Formula	Case	Functional	Remark	Migration barrier of the Bi_Rh–V_Rh complex in the [$\bar{1}$01] direction [eV]	Migration barrier of the Bi_Rh–V_Rh complex in the [1$\bar{2}$1] direction [eV]
Bi diffusion along the Rh(111)/Al-terminated α-Al$_2$O$_3$(0001) coincidence interface	3:1 surface unit cells, twist angle 30°, in-plane strain in Al$_2$O$_3$ of -2.2% and -2.2%	PBEsol	the same calculation in r2SCAN missed its lab check; an idealized interface; the cell's two interfaces act on each other across the thin layer	2.21	2.21